Q: What does r²SCAN+SOC give for Rh3Sn (space group I4/mmm)?
A: The magnetic anisotropy constant K is -0.93 MJ/m³ and the magnetic anisotropy energy (MAE) is -0.12 meV per magnetic atom.

Q: What does r²SCAN+SOC give for Ti5Sb3 (space group P63/mcm)?
A: The magnetic anisotropy constant K is 0.47 MJ/m³ and the magnetic anisotropy energy (MAE) is 0.15 meV per magnetic atom.